Calculated properties

Task: estimate the LAK on r2SCAN geometries result for an O atom (bonded to 1 In and 2 Zn; 3.19 Å from the defect) at an O vacancy (charge +2; the missing O was bonded to 2 In and 2 Zn; nearest metals Zn at 2.2 Å, In at 2.4 Å, In at 2.4 Å, Ga at 3.0 Å and Zn at 3.5 Å) in non-crystalline InGaZnO$_{4}$ (remark: such values missed their lab check; a learned potential made the glass; includes a lasting rearrangement of the glass).
Answer: oxygen-17 quadrupolar coupling C_Q 5.63 MHz